SevenNet-l3i5 (machine-learned potential) run on ordered Ge0.5Sn0.5Si2N4 (P1), -2.4% uniaxial strain along [100] finished: strain energy per atom = 7.188 meV/atom, tension-positive uniaxial stress = -8.751 GPa
Tersoff (force field) run on ordered Si0.375Ge0.625 (Cm), +1.5% biaxial strain in the (001) plane finished: strain energy per atom = 5.193 meV/atom, mean biaxial stress (tension positive) = 2.516 GPa
MACE-MPA-0 (machine-learned potential) run on Rb4SeS4 (P-43m), +1.5% shear strain between [110] and [001] finished: strain energy per atom = 0.140 meV/atom, shearing stress (τ) = 0.082 GPa
r2SCAN run on YBa2Cu3O7 (Pmmm), +3% uniaxial strain along [100] (remark: doubtful) finished: strain energy per atom = 4.894 meV/atom
MACE-MPA-0 (machine-learned potential) run on Ti3W9Al4 (C2), -0.8% biaxial strain in the (001) plane finished: strain energy per atom = 3.156 meV/atom, mean biaxial stress (tension positive) = -4.119 GPa
Tersoff (force field) run on Si3C (P3m1), +2.4% biaxial strain in the (0001) plane, other dimensions held finished: strain energy per atom = -79.97 meV/atom, mean biaxial stress (tension positive) = 6.136 GPa
SevenNet-0+D3(BJ) (machine-learned potential) run on MoSeS (molybdenum sulfide selenide) (C2/m), -1% biaxial strain in the (100) plane finished: strain energy per atom = 2.752 meV/atom, mean biaxial stress (tension positive) = -2.396 GPa
PBE+D4 run on TlGaSeTe (R3m), +1.2% shear strain between [1-100] and [0001] (remark: doubtful: the cell may not be fully relaxed) finished: strain energy per atom = 0.212 meV/atom, shearing stress (τ) = 0.194 GPa